Q: What does r²SCAN+rVV10 give for P on the Si site at the Pnma NiSi(010)/bilayer graphene coincidence interface (substitutional solute, most open Si site, 1.13 nm² of interface per solute atom, 4:21 commensurate surface cells, in-plane rotation 12.6°, graphene strained 2.4% and 1%) (remark: not checked against measurements; an idealized interface, with no sites tried inside the graphene)?
A: The segregation energy E_seg (zero: solute substituting in bulk NiSi, negative: bound) is -0.74 eV.